Formula & Case & Method & Remark & Result \\
\hline
low-density a-InGaZnO4 (ρ = 5.24 g/cm³) & O atom (bonded to 1 In, 2 Ga and 1 Zn at 1.89 to 2.42 Å), defect-free quenched configuration #2 & r²SCAN with semicore states & such values missed their lab check; a learned potential made the glass & C_Q (e²qQ/h) of ¹⁷O -2.67 MHz \\
a-InGaZnO (In:Ga:Zn = 3:1:2) & O atom (bonded to 2 In and 1 Ga; 2.61 Å from the defect) at an O vacancy holding one H (charge +1; as H on metal; the missing O was bonded to 3 In and 1 Ga; nearest metals In at 2.0 Å, In at 2.2 Å, In at 2.3 Å, Ga at 2.8 Å and Zn at 3.2 Å) & LAK on r²SCAN geometries & such values missed their lab check; a learned potential made the glass & C_Q (e²qQ/h) of ¹⁷O 4.39 MHz \\
a-InGaZnO (In:Ga:Zn = 1:1:4) & O atom (bonded to 1 Ga and 2 Zn; 2.87 Å from the defect) at interstitial H (charge -1; as H on metal; nearest metals Ga at 1.5 Å, Ga at 2.3 Å, Zn at 2.5 Å, Zn at 3.0 Å and Ga at 3.1 Å) & DFT-r2SCAN & such values missed their lab check; a learned potential made the glass; usually not the lowest form at this charge & C_Q (e²qQ/h) of ¹⁷O 3.61 MHz; asymmetry parameter η of the electric field gradient tensor 0.56 \\
am-Ga2O3 & O atom (bonded to 3 Ga; 2.55 Å from the defect) at an O vacancy holding one H (charge -1; as H on metal; the missing O was bonded to 3 Ga; nearest metals Ga at 1.8 Å, Ga at 1.9 Å, Ga at 2.4 Å, Ga at 3.3 Å and Ga at 3.6 Å) & LAK on r²SCAN geometries & such values missed their lab check; a learned potential made the glass; metals trap two of the electrons, and in HSE06 such forms are almost never as stable as charge +1 & C_Q (e²qQ/h) of ¹⁷O 4.08 MHz \\